Crystal  System  Theory  Remark  Result
reaction of HF2⁻ with the SiGe oxide model cluster Ge(OH)3-OSiH3 in water that breaks the Ge–O bond  3 further explicit waters, etchant at 1 mol/L, associative path  LC-ωPBE-D3(BJ)/SMD//B3LYP-D4  this method missed its lab check  largest free energy barrier at 25 °C measured from the reactants or any preceding minimum 42.8 kJ mol⁻¹; log10 of the pseudo-first-order Eyring rate constant per bond in s⁻¹ at 25 °C and 1 mol/L etchant 5.3
aqueous cleavage of the Si-Si bond of SiH3-SiH3 (a cluster model of silicon) by water (helped by NH3)  3 further explicit waters, etchant at 1 mol/L, associative path  LC-ωPBE-D3(BJ)/SMD//B3LYP-D4  this method missed its lab check  largest free energy barrier at 25 °C measured from the reactants or any preceding minimum 93.8 kJ mol⁻¹; log10 of the pseudo-first-order Eyring rate constant per bond in s⁻¹ at 25 °C and 1 mol/L etchant -3.6
In–O bond cleavage in In(OH)F(H2O)-OIn(OH)2(H2O) (a cluster model of In2O3) by H3PO4 in aqueous solution  3 further explicit waters, etchant at 1 mol/L, a path on which the metal first binds the new group  PBE0-D3(BJ)/SMD//B3LYP-D4  this method missed its lab check; the metal has fewer neighbors than in many solids, so may react far more easily than its film; the metal may hold too few waters; ωB97M-V's barriers on metals are below measured ones; forms with a further bridge, which can be much lower, were left out  largest free energy barrier at 25 °C measured from the reactants or any preceding minimum 38.0 kJ mol⁻¹; log10 of the pseudo-first-order Eyring rate constant per bond in s⁻¹ at 25 °C and 1 mol/L etchant 6.1
breaking of the P–O linkage by HF in water for phosphosilicate glass modeled as the PO(OH)2-OSi(OH)3 cluster  3 further explicit waters, etchant at 1 mol/L, an alternative to the lowest path found, associative path  PBE0-D3(BJ)/SMD//B3LYP-D4  this method missed its lab check  largest free energy barrier at 25 °C measured from the reactants or any preceding minimum 118.2 kJ mol⁻¹
aqueous cleavage of the Si-O bond of SiF2-O in the ring SiF2O(SiH2O) (a cluster model of strained SiO2) by acid hydrolysis with H3O⁺  3 further explicit waters, etchant at 1 mol/L, associative path  DLPNO-CCSD(T)/CBS//B3LYP-D4 plus ωB97M-V/SMD solvation  this method missed its lab check; rough, as its top isn't a saddle; probably too high, as the hydronium must stay beside the bond  largest free energy barrier at 25 °C measured from the reactants or any preceding minimum 38.1 kJ mol⁻¹; log10 of the pseudo-first-order Eyring rate constant per bond in s⁻¹ at 25 °C and 1 mol/L etchant 6.1
aqueous cleavage of the B-N bond of B(OH)2-NHBH2 (a cluster model of boron nitride) by acid hydrolysis with H3O⁺  3 further explicit waters, etchant at 1 mol/L, an alternative to the lowest path found, associative path  LC-ωPBE-D3(BJ)/SMD//B3LYP-D4  this method missed its lab check; probably too high, as the hydronium must stay beside the bond  largest free energy barrier at 25 °C measured from the reactants or any preceding minimum 105.1 kJ mol⁻¹
the aqueous cleavage of the Si-O bond of Si(CH3)(OH)2-OSi(OH)3 (a cluster model of a low-k organosilicate) by acid hydrolysis with H3O⁺  3 further explicit waters, etchant at 1 mol/L, associative path  PBE0-D3(BJ)/SMD//B3LYP-D4  this method missed its lab check; probably too high, as the hydronium must stay beside the bond  largest free energy barrier at 25 °C measured from the reactants or any preceding minimum 100.1 kJ mol⁻¹; log10 of the pseudo-first-order Eyring rate constant per bond in s⁻¹ at 25 °C and 1 mol/L etchant -4.8
wet-etch step in which aqueous HF2⁻ and NH4⁺ together break the Al-N bond of the AlN model Al(OH)2(H2O)-NHAl(OH)2(H2O)  3 further explicit waters, etchant at 1 mol/L, its parts already together, a path on which the metal first binds the new group  r2SCAN-D4/SMD//B3LYP-D4  this method missed its lab check; the metal has fewer neighbors than in many solids, so may react far more easily than its film; the metal may hold too few waters; ωB97M-V's barriers on metals are below measured ones; forms with a further bridge, which can be much lower, were left out  largest free energy barrier at 25 °C measured from the reactants or any preceding minimum 40.2 kJ mol⁻¹; log10(k_Eyring/s⁻¹) per bond at 25 °C with 1 mol/L pre-associated etchant 5.7